| crystal | symmetry | system | functional | remark | result |
|---|---|---|---|---|---|
| sixfold-coordinated site on ScF3(100) | - | top Sc atom (originally bonded to 6 F) carrying 1 TMEDA (TMEDA = tetramethylethylenediamine), surface unit cell of 1.62 nm² | r²SCAN+rVV10 | - | QTAIM charge of the Sc atom 2.25 e; total Bader charge on the ligands 0.22 e; displacement of the Sc atom away from the surface -0.17 Å; shortest Sc-surface bond distance, d_min 1.96 Å; number of surface bonds retained by the Sc atom 5 |
| solid Lu(C5H4SiMe3)3 (C5H4SiMe3 has SMILES C[Si](C)(C)c1cc[cH-]c1) | - | molecular crystal, space group Pbca, 8 formula units per primitive cell | rev-vdW-DF2 | - | average Lu–C bond length 2.638 Å; minimum intermolecular C–H distance 2.69 Å; intermolecular d_min(H···H) 2.17 Å; intermolecular d_min(C···C) 3.47 Å |
| HfN | Fm-3m | Be on Hf's site, rich limits set by the pure elements or spontaneous vacancies, ignoring other compounds | DFT (r2SCAN) | not checked against measurements | Be impurity formation energy in the Hf-rich limit, referenced to bulk Be 1.90 eV; Be impurity formation energy in the N-rich limit, referenced to bulk Be 1.02 eV |
| alpha-calcium fluoride | - | Ag interstitial | DFT (r2SCAN) | the guest may have taken a host atom's site | nearest-neighbour Ag–F distance, charge state -1 2.63 Å |